Computed values

monoclinic ZrO₂, C-Cl pair (CO–ClO), charge 0, spin 1/2, on the O site with 4 Zr at a mean 2.21 Å and the O site with 3 Zr at a mean 2.09 Å, about C1 symmetry, nucleus: Zr with 5 O at 2.06 to 2.26 Å, 1 C at 2.31 Å and 1 Cl at 2.43 Å, 2.31 Å from the atom with the most spin; r2SCAN on HSE06 geometries (remark: this charge is never the stable one); ⁹¹Zr quadrupole coupling constant CQ -24.2 MHz; spin density integrated over the atom's Voronoi cell 0.036 electrons